Computed values

Within r2SCAN, Ni on Co's site in CoSi2 (Fm-3m) is found to have a relaxation volume in a 192-site supercell of 0.7 Å³, a separation between the defect atom and its nearest Si neighbour of 2.33 Å and a Bader charge on the Ni point-defect atom of -1.13 e.

Within r²SCAN+rVV10, O-deficient orthorhombic Pca2_1 Hf<sub>0.75</sub>Zr<sub>0.25</sub>O<sub>2</sub> with uncompensated vacancies on 1.56% of the O sites (stress-free, one quasi-random Hf24Zr8O63 cell, uniform polarization reversal with oxygen crossing the cation planes, through Pbcm) is found to have an average relative displacement of anions and cations on polarization reversal of 0.691 Å and a mean effective charge of an anion over its switching displacement of -2.04 e.